Si: the Si(001) surface with 2 F added, structure b76416
functional: DFT-r2SCAN
total energy change from the initial state: -0.53 eV

HfO2: monoclinic HfO2 with 2 N and 1 O added, structure 61abc1
functional: PBEsol
total energy change from the initial state: -4.07 eV